First-principles data

K1 La2 O5 Pt1 (P4/mbm) was studied in DFT (r2SCAN), where its hole mass (in the ab plane) equals 5.5 m_e and its hole mass (along c) equals 5.7 m_e.

Within DFT (r2SCAN), Cs2KNp3O12 (R-3m) is found to have a hole mass (in the ab plane) of 4.5 m_e and a hole mass (along c) of 12 m_e.

Within DFT (r2SCAN), Cd2 F9 Sn1 Tl3 (P-3m1) is found to have a hole mass (in the ab plane) of 2.2 m_e and a hole mass (along c) of 5.9 m_e.

H9 Li2 Re1 (Cm) was studied in DFT (r2SCAN), where its hole mass (along c) equals 3.1 m_e, its hole mass (along b) equals 7.8 m_e and its hole mass (normal to the bc plane) equals 27 m_e.